Computed values

CF3CHO on the (111) surface of iridium by rev-vdW-DF2 -> shortest O-Ir distance (adsorbate O, surface Ir) 2.19 Å, shortest C-Ir distance (adsorbate C, surface Ir) 2.10 Å, adsorbate O–C bond length 1.42 Å, adsorbate C–H bond length 1.10 Å, C-C bond length of the adsorbed species 1.53 Å, longest C–F bond in the adsorbed species 1.36 Å